With r2SCAN with HSE06's shift, we obtain for a-AlYSiOx (Al:Y:Si = 53:39:8) (remark: a learned potential made the glass) a calculated Tauc gap of 5.764 eV and a refractive index at 633 nm of 1.784.
Calculations on a-ZrLaHfNbOx (Zr:La:Hf:Nb = 38:29:19:14) with r2SCAN with HSE06's shift (remark: a learned potential made the glass) yield a calculated Tauc gap of 4.590 eV and a refractive index at 633 nm of 2.141.
Calculations on a-SbTeSe (atomic ratio Sb:Te:Se = 20:20:60) with r2SCAN+rVV10 (remark: a learned potential made the glass) yield a harmonic heat capacity (500 K) of 0.253 J/(g K) and a harmonic heat capacity (600 K) of 0.254 J/(g K).
With r2SCAN with HSE06's shift, we obtain for a-YTaOx (Y:Ta = 87:13) (remark: a learned potential made the glass) a calculated Tauc gap of 5.144 eV and a refractive index at 633 nm of 2.001.
With r2SCAN with HSE06's shift, we obtain for a-Ge–Se (48 at.% Ge and 52 at.% Se) (remark: a learned potential made the glass; this method failed a lab check: Tauc gap, between like materials) a calculated Tauc gap of 0.978 eV.
Calculations on amorphous Si76B24 oxynitride with 62% N with r2SCAN+rVV10 (remark: a learned potential made the glass) yield a harmonic heat capacity (100 K) of 0.195 J/(g K), a harmonic heat capacity (150 K) of 0.349 J/(g K), a harmonic heat capacity (200 K) of 0.491 J/(g K), a harmonic heat capacity (250 K) of 0.617 J/(g K), a harmonic heat capacity (300 K) of 0.726 J/(g K) and a harmonic heat capacity (400 K) of 0.894 J/(g K).
Calculations on a Cu substitutional on Zr (Cu_Zr) in a-ZrO (atomic ratio Zr:O = 33.3:66.7) with hybrid DFT (HSE06) (remark: this method missed its lab check; a learned potential made the glass) yield a standard deviation over sites of the vertical level above valence band (charge 0 to -1) of 1.01 eV, a standard deviation over sites of the vertical level above valence band (charge -1 to -2) of 0.35 eV, a standard deviation over sites of the vertical level above valence band (charge -2 to -1) of 0.23 eV, a standard deviation over sites of the vertical level above valence band (charge -2 to -3) of 0.21 eV and a standard deviation over sites of the vertical level above valence band (charge -3 to -2) of 0.26 eV.
Calculations on amorphous Al80Mg14Sr6 oxide with r2SCAN+rVV10 (remark: a learned potential made the glass) yield a harmonic heat capacity (500 K) of 0.958 J/(g K) and a harmonic heat capacity (600 K) of 1.01 J/(g K).
With DFT (r2SCAN), we obtain for a-AlTaSiOx (Al:Ta:Si = 39:35:26) (remark: a learned potential made the glass) a formation energy of -2.988 eV/atom.
Calculations on amorphous Ge86Ti14 oxide with r2SCAN with HSE06's shift (remark: a learned potential made the glass) yield a calculated Tauc gap of 4.952 eV and a refractive index at 633 nm of 1.689.
Calculations on a-Ge–As–Se (38 at.% Ge, 21 at.% As and 41 at.% Se) with r2SCAN with HSE06's shift (remark: a learned potential made the glass) yield a refractive index at 1550 nm of 3.462.
With r2SCAN+rVV10, we obtain for amorphous B57N31H12 at 2.640 g/cm³ (remark: a learned potential made the glass) a Cahill-Pohl minimum thermal conductivity at 300 K of 1.9 W/(m K), a Cahill-Pohl minimum thermal conductivity at high temperature of 4.5 W/(m K), a longitudinal speed of sound of 13.0 km/s and a transverse speed of sound of 7.91 km/s.